DFT results

r2SCAN-D4//ωB97X-D3(BJ) predicts that the gas-phase dissociative electron attachment e⁻ + GaBr3(C2H4) → GaBr2(C2H4)⁻ (as loosely held pieces) + Br (remark: not checked against measurements) has a 0 K thermochemical limit for the reaction of 0.76 eV.